Crystal  Symmetry  System  Method  Remark  Result
monoclinic HfO₂  -  point defect Cr_Hf, μ_tot(q = +2) = 2 μB, μ_tot(q = +1) = 1 μB  r2SCAN  the same atoms are lower as another defect; the spin is unsure; one charge would lose its carrier to a band; from an extrapolated curve; such values missed their lab check  relaxation energy in charge state +2, from the equilibrium geometry of charge state +1 0.71 eV; S (q = +2, from the q = +1 geometry) 23
Cu  Fm-3m  Al on Cu's site  RPBE  the same calculation in PBEsol missed its lab check  one third of the trace of the isotropic elastic dipole tensor, Tr(P)/3 (positive if the defect expands the lattice) 1.8 eV
GaAs  F4̄3m, No. 216  Mg_Ga at the As core of the perfect 60° dislocation, Burgers vector 1/2⟨110⟩, line along ⟨110⟩, glide plane (111), core structure: glide set, with a 5/7 ring and a single period, one defect per 16.0 Å of line  r2SCAN  not checked against measurements; includes the potential of a charged line, which depends on the cell  charge transition level ε(+1/-1) at the dislocation core, relative to the bulk VBM 0.27 eV
aqueous Ge-Si oxidation by CH3CO3H (SiGe cluster model: Ge(SiH₃)₂(OH)-SiH₃)  -  3 more waters included explicitly, 1 mol dm⁻³ etchant, oxidation proceeds stepwise  ωB97M-V/SMD//B3LYP-D4  this method missed its lab check; the vibrations don't confirm a saddle; ωB97M-V's barriers for Ge and SiGe are far above those from measured etch rates  ΔE‡_elec(gas) contribution to ΔG‡ (25 °C) 11.4 kJ mol⁻¹; continuum solvation contribution to the Gibbs energy of activation at 25 °C -2.1 kJ mol⁻¹; vibrational zero-point term in the activation Gibbs energy at T = 25 °C 4.8 kJ mol⁻¹; thermal enthalpy correction to ΔG‡ (excluding ZPE) at 25 °C -2.1 kJ mol⁻¹; entropic contribution (−TΔS‡) to the Gibbs free energy of activation at 25 °C 60.2 kJ mol⁻¹
gas-phase reaction TeCl(NiPr2) → TeCl + NiPr2  -  -  PBE0-D3(BJ)  -  Te-N bond distance to the departing ligand in the reactant complex 1.955 angstrom; total WMBO to the leaving ligand 1.05; relaxed force constant of the breaking bond 351 N/m; sum of Bader atomic charges over the leaving ligand in the reactant -0.36 e; electronic dissociation energy to frozen fragments 249 kJ mol⁻¹
β-Si3N4  P63/m  P on N's site, on the N site with 3 Si neighbours at a mean 1.74 Å, net spin 0 μB at charge 0 and 1 μB at charge -1  r2SCAN + one-dimensional multiphonon theory with HSE06 coupling  one charge is never the lowest (negative U); from an extrapolated curve; such values missed their lab check badly, and real capture can be far faster  direct multiphonon electron capture cross-section at 300 K, charge state 0 1.6e-17 cm²
SrTiO₃ (amorphous)  -  reaction Sr-O + H2O → Sr-OH + H-O of one molecule with one Sr-O bond, at one 2.59 Å bond picked as typical, with the attacked Sr bonded to 7 O, and the leaving O to 1 Ti and 3 Sr at angles of 89°, 97° and 110° to the bond, with the molecule beside it, before it reacts  r2SCAN+rVV10  a learned potential made the glass; other bonds change too  separation between the Sr under attack and the departing O 4.18 angstrom; separation between the Sr under attack and the incoming molecule's O 2.49 angstrom; separation of the migrating hydrogen from the molecule-derived oxygen 1.01 angstrom; r(leaving O···transferred H) 3.66 angstrom
monoclinic (P21/c) HfO2 with Sn on 18.8% of the cation sites  -  stress-free, one quasi-random Hf26Sn6O64 cell  PBEsol  not checked against measurements  energy relative to the polar orthorhombic Pca2_1 phase -45.0 meV per formula unit
L12 ScPd₃  -  -  PBEsol  not checked against measurements  e-ph coupling constant 0.245; transport electron-phonon coupling constant λ_tr 0.263; logarithmic average phonon frequency ω_log 13.8 meV
2-atom Pt cluster on bare Ti-terminated TiN(111)  -  most stable structure located, not reacted with the substrate  r2SCAN+rVV10  this method missed its lab check; the slab's magnetism may be an artefact  energy gain per atom on clustering of isolated adatoms (positive if clustering is favorable) 0.05 eV; reaction energy for cluster(N) → cluster(N−1) + isolated adatom, all adsorbed 0.10 eV; energy per metal atom referenced to the bulk phase of the metal -1.06 eV; E_b/n relative to isolated gas-phase atoms (positive = bound) 7.17 eV
ligand-exchange equilibrium [RuO₂F₂(H₂O)₂] + HF ⇌ [RuOF₃(OH)(H₂O)] + H₂O in water  -  -  ωB97M-V/SMD//B3LYP-D4 with 12 explicit outer waters  not checked against measurements, and ωB97M-V/SMD's mean absolute error on binding constants is 1.8 log units; a closed shell was kept, though an open one is lower  log10(K_eq) at T = 25 °C -12.0; standard reaction Gibbs energy at 25 °C 68.4 kJ mol⁻¹
low-density amorphous InGaZnO₄ (5.24 g/cm³)  -  Ga atom (neighbours O at 1.78, 1.84, 1.87 and 1.90 Å; nearest metal In at 2.98 Å; 2.31 Å from the defect) at interstitial H (charge +1; as a hydroxyl; nearest metals Ga at 2.3 Å, Zn at 2.6 Å, Zn at 2.8 Å, Ga at 3.3 Å and In at 3.5 Å)  r2SCAN ΔSCF  not checked against measurements; a learned potential made the glass; without the cell's charged background, about 0.2 eV higher per unit of positive charge  Ga 2p chemical shift in binding energy, referenced to the average of all Ga sites in the defect-free film 0.49 eV
parallel-plate capacitor of wurtzite-type Al₀.₆₇Sc₀.₃₃N(0001) with both Al(111) plates grounded  -  8 cation planes thick, ordered alloy with zigzag chains of the rarer cation, fcc Al strained to fit the film, abrupt single-domain model, with 1/3 F added for each outermost cation at its top interface, polarized away from the top interface  LDA on r2SCAN+rVV10 geometries  not checked against measurements; an electrode reconstructed; an electrode reconstructed in the reference capacitor; includes any change in the interface's reconstruction  energy change from the stoichiometric interface (relative to F2 at 0 K, uncorrected) -3.93 eV per F added
corundum (Al₂O₃)  -  point defect Sc_Al, defect conc. 1E20/cm³, charge 0  r2SCAN + T-matrix and Boltzmann transport  this method missed its lab check  average rate of phonon scattering by defects at 2 THz 0.20 ns⁻¹; average rate of phonon scattering by defects at 3 THz 1.2 ns⁻¹; average rate of phonon scattering by defects at 4 THz 5.1 ns⁻¹; average rate of phonon scattering by defects at 6 THz 110 ns⁻¹; average rate of phonon scattering by defects at 8 THz 100 ns⁻¹; average rate of phonon scattering by defects at 12 THz 84 ns⁻¹
gas-phase ion-pair formation e⁻ + RuCpEt(CO)2 → RuCp(CO)2⁻ + C2H5⁺ + e⁻  -  -  r2SCAN-D4//ωB97X-D3(BJ)  not checked against measurements  thermochemical threshold at 0 K 8.47 eV
Mo(CH₃NCH₂)(ads) → Mo(ads) + CH₃NCH₂(ads) on Mo(321)  -  -  optB88-vdW//rev-vdW-DF2  this method puts whole depositions too far uphill  ΔE of reaction with adsorbates at infinite separation 0.06 eV
bare bixbyite In2O3(111)  -  Cl atom (in ClMoO2; bonded to Mo) of reacted MoO2Cl2 (split into ClMoO2 (on In and O) and Cl (on In)), coverage 0.56 per nm²  HSE06 ΔSCF on r2SCAN+rVV10 geometries  its lab check passed, but had no case like this; other products may be lower  Cl 2p3/2 XPS peak position on a binding-energy scale zeroed at the adsorbate-free surface's vacuum level and calibrated with one measured line 205.31 eV
wurtzite Al₀.₆₇Sc₀.₃₃N alloyed with Y at 8.33% of the cation sites  -  (0001) film, equibiaxial strain +3%, one SQS realization, cell contents Al₂₈Sc₁₆Y₄N₄₈  r2SCAN+rVV10  not checked against measurements  ε_⊥^S (static, E ⊥ c) 10.56; clamped static relative permittivity along the c axis 17.70
a-In–Ga–Zn–O with cation ratio In:Ga:Zn = 2:1:1  -  O atom (bonded to 1 In and 2 Ga; 2.33 Å from the defect) at an O vacancy holding one H (charge -1; as H on metal; the missing O was bonded to 3 In and 1 Ga; nearest metals In at 1.8 Å, In at 2.4 Å, Ga at 2.6 Å, In at 3.5 Å and In at 3.6 Å)  r2SCAN  not checked against measurements; a learned potential made the glass; it may ionize in a larger cell; metals trap two of the electrons, and in HSE06 such forms are almost never as stable as charge +1; includes a lasting rearrangement of the glass; without the cell's charged background, about 0.2 eV higher per unit of positive charge; with the core hole its sign may differ  initial-state ΔBE(O 1s) vs. the O mean in the defect-free film -0.15 eV; change in the atom's initial-state O 1s binding energy on introducing the defect -0.30 eV
HF adsorbed on Al-terminated Al3Ta(110)  -  -  optB88-vdW//rev-vdW-DF2  the same calculation in rev-vdW-DF2 missed its lab check on binding energies  adsorption free energy in the harmonic approximation at 200 °C and 10 Pa 0.61 eV; adsorption free energy in the harmonic approximation at 300 °C and 10 Pa 0.79 eV; adsorption free energy in the harmonic approximation at 400 °C and 10 Pa 0.97 eV
O at the Rh(111)/TaN(0001) coincidence interface with Ta-terminated WC-type TaN  -  solute coverage 1 atom per 1.00 nm², 16:13 coincidence cell, 13.9° rotation, TaN strained 1.5% and 1.5%  r2SCAN  not checked against measurements; an idealized interface, with no sites tried inside the TaN; the host has moments that may be an artifact; the conductor would break within itself first  ΔE_FS of an interstitial solute, bulk Rh site to Rh fracture surface (negative if bound) -3.23 eV
gas-phase dissociation Rh(acac)3 → Rh(acac)2 + acac  -  acac: acetylacetonato  B2GP-PLYP-D3(BJ)//ωB97X-D3(BJ)  not checked against measurements  bond dissociation energy D_0 3.13 eV
gaseous SiF4(thf)  -  name: tetrafluoro(tetrahydrofuran)silicon  PBE0-D3(BJ)//ωB97X-D3(BJ)  not checked against measurements  VIE 10.72 eV; adiabatic IE to a weakly bound cationic complex of fragments 9.10 eV
α-quartz SiO2(0001) with 9.7 geminal silanols per nm², then modified (OH replaced by Cl: 0.7 per nm²)  -  recoil ejection of Cl from the surface, momentum imparted along the outward normal to the topmost atom, Cl, held to the surface by 1 Cl-Si bond, 1.44 nm² surface cell at 0 K  HSE06 on r2SCAN geometries  not checked against measurements  unrelaxed binding energy of Cl (cost of removal as a neutral atom, all atoms fixed) 5.04 eV
one Ir atom on free-standing monolayer 1H-MoTe2 with O in place of one Te of the upper face  -  where it lands from below  r2SCAN+rVV10  -  Bader charge on the Ir atom -0.52 e; m_Hirshfeld(Ir) 0.41 μB; total magnetization 1 μB; shortest Ir–Te distance d_min 2.47 angstrom; shortest Ir–Mo distance d_min 2.80 angstrom
clean (100) face of silicon with p(2×2)-ordered buckled dimers  -  band of the rock of CH3 bonded to C (mixed with the rock of CH3 bonded to N; rock of CH2 bonded to C and N; the highest in wavenumber of 4 such; one mode per cell) at the reacting site after the step Hf(NEtMe)4 → Hf(NEtMe)3* + NEtMe*, 1.2 nm² surface cell  r2SCAN+rVV10  not checked against measurements; this method's intensities are noisy on Si and Ge, and weak ones by twofold or more; the product may have lower forms  integrated IR absorption intensity per cell, polarised along the surface normal 1.9 km/mol
perovskite CaTiO3 with 3 Zr for Ti in 8 formula units  -  one quasi-random cell, stress-free, space group P1, pseudocubic axes a ≤ b ≤ c, single domain at 0 K and fixed strain  r2SCAN+rVV10 with PBEsol's Born charges and ε∞  this method missed its lab check; the cell is polar, so this may be a frozen ferroelectric's response; r2SCAN+rVV10 overestimates undoped CaTiO3's permittivity  effective k value along a over ±1 MV/cm 92.7; field-induced polarization along a at 1 MV/cm (stiffer sense) 5.87 μC/cm2; dielectric energy density under 1 MV/cm applied in the less polarizable sense along a 2.79 J/cm³; polarization change ΔP along a under 1 MV/cm applied in the dielectrically softer sense 10.37 μC/cm2; ESD at 1 MV/cm along a (softer bias polarity) 5.37 J/cm³
bare Co(0001)  -  reaction HfCl4 → HfCl3* + Cl*, 0.84 nm² cell  optB88-vdW//r2SCAN+rVV10  r2SCAN+rVV10 missed its lab check on barriers  E_TS − E_IS, with the adsorbed state as initial state (IS) 0.10 eV; TS energy relative to separated reactants -1.75 eV
Ga₂O₃ (amorphous)  -  one H2 molecule, bottleneck of one cell, ring = 5 Ga + 5 O, d(bottleneck center–nearest atom) = 1.83 Å in the unperturbed host, guest–host d_min = 1.72 Å for H···O  r2SCAN on r2SCAN+rVV10 geometries  not checked against measurements; a learned potential made the glass; bonds of the glass change; for the intact gas, which may also react with the glass  overall permeation barrier along the optimal minimum-energy path (MEP) through the glass, referenced to the isolated gas species 1.75 eV; migration energy E_m (deepest site to the peak of the lowest-barrier path across the glass) 1.38 eV
the gas-phase dissociative electron attachment e⁻ + AlMe(NMe2)2 → AlMe(NMe2) + NMe2⁻  -  -  ωB97M-V//ωB97X-D3(BJ)  not checked against measurements  thermochemical threshold at 0 K 3.54 eV
gaseous CrO2Cl2  -  name: dichlorodioxochromium  binary-encounter-Bethe (BEB) theory on Hartree-Fock orbitals with an ωB97M-V threshold  not checked against measurements; its ionization threshold is unsure; Hartree-Fock's electronic state may differ from DFT's  k_iz (Maxwellian, T_e = 2 eV) 8.1e-17 m³/s; k_iz (Maxwellian, T_e = 3 eV) 1e-15 m³/s; k_iz (Maxwellian, T_e = 5 eV) 9e-15 m³/s; k_iz (Maxwellian, T_e = 10 eV) 5.8e-14 m³/s
NO adspecies on the Al termination of CuAl₂(001) (theta phase)  -  -  RPBE//rev-vdW-DF2  the same calculation in rev-vdW-DF2 missed its lab check on binding energies; some starts fell apart, so it may be short-lived  adsorption free energy in the harmonic approximation at 200 °C and 10 Pa -1.42 eV; adsorption free energy in the harmonic approximation at 300 °C and 10 Pa -1.16 eV; adsorption free energy in the harmonic approximation at 400 °C and 10 Pa -0.90 eV